1. low-density non-crystalline InGaZnO4 (mass density 5.53 g/cm³), O atom (bonded to 2 Ga and 1 Zn; 3.81 Å from the defect) at an O vacancy (charge +2; the missing O was bonded to 1 Ga and 2 Zn; nearest metals Zn at 2.2 Å, Ga at 2.3 Å, Zn at 2.5 Å, Zn at 3.1 Å and Ga at 3.7 Å): HSE06 on r2SCAN geometries (remark: such values missed their lab check; a learned potential made the glass) ¹⁷O NMR quadrupolar coupling parameter C_Q 5.17 MHz